Computed values

We ran r2SCAN+SOC on the (010) surface of orthorhombic Mo2WTa (#71) (6.7 Å thin film) and found that its work function is 4.8 eV. When a (100) film of CsRbCaCl4 (about 8 Å thick, with Ba for the outermost Ca) is calculated with DFT-r2SCAN, the ionization energy is 6.5 eV. When a Se-on-N substitution in rhombohedral Nb5C4N (#166) (1 out of 4) is calculated with r2SCAN+D3(BJ), the density of states within about 0.4 eV of the Fermi level is 0.357 states/eV per atom. We ran r2SCAN+D3(BJ) on a Sb-on-W substitution (site 2 of 2) in trigonal ordered NbWS3.5Te0.5 (#156) (1 out of 6) and found that its density of states within about 0.4 eV of the Fermi level is 0.479 states/eV per atom. We ran HSE12s on the (11-20) surface of NiB4 (R-3m) (5.8 Å film) and found that its work function is 5.2 eV. We ran DFT-HSE06 on tetragonal CuYbAs2 (#129) (remark: doubtful: it includes the strain energy of another functional's geometry) and found that its formation energy is -0.6 eV per atom. When a neutral Al-on-Sb antisite (next to 4 Ga) in Ga3AlAs2Sb2 (Pm) (32-atom cell) is calculated with DFT-HSE06, the calculated gap between filled and empty levels is 0.000 eV. We ran r2SCAN+rVV10 on cubic RuMoNb2 (#225) and found that its density of states within about 0.4 eV of the Fermi level is 0.443 states/eV per atom. When a N-on-S substitution (site 1 of 3) in monoclinic Nb2PdS6 (#12) (1 out of 18) is calculated with DFT (LDA) (remark: doubtful: it includes the strain energy of another functional's geometry), the substitution energy is 1.7 eV. When the (001) surface of tetragonal Tl2BeGeTe4 (#121) (16.4 Å thin film) is calculated with DFT-PBEsol, the surface energy is 0.6 J/m². When a Pt-on-Ni substitution in cubic Ni2As (#225) (1 out of 16) is calculated with DFT-PBEsol, the density of states within about 0.4 eV of the Fermi level is 0.792 states/eV per atom. When a neutral Ga vacancy (3-fold site) in hexagonal Ga5InSr3Ba2 (#187) (33-atom supercell, referenced to the pure elements) is calculated with PET-OMat-S (machine-learned potential), the formation energy is 1.5 eV. When RuFeIr4 (Pmmm) is calculated with MACE-MPA-0 (machine-learned potential), the shear modulus (Hill average) is 197.4 GPa, the Young's modulus (Hill average) is 498.1 GPa, the Poisson's ratio (Hill average) is 0.262, the longitudinal speed of sound in a polycrystal is 5.787 km/s, the transverse speed of sound in a polycrystal is 3.288 km/s and the elastic Debye temperature is 451.2 K. When the (10-10) surface of hexagonal VCsI3 (#194) (20.7 Å thin film) is calculated with PBEsol+U (remark: not the ground state), the largest spin moment on one atom is 2.718 μB. When MgTi3N (R-3m) is calculated with DFT-HSE06, the density of states within about 0.4 eV of the Fermi level is 0.490 states/eV per atom. We ran DFT-r2SCAN on a Sb-on-Te substitution (site 1 of 4) in orthorhombic ordered Mg0.125Cd0.875Te (#42) (1 out of 24) and found that its lattice constant a is 9.260 Å, its lattice constant b is 18.46 Å, its lattice constant c is 13.11 Å, its mean distance from the doped site to its 4 nearest neighbours is 2.762 Å and its change in volume per atom is -0.103 %.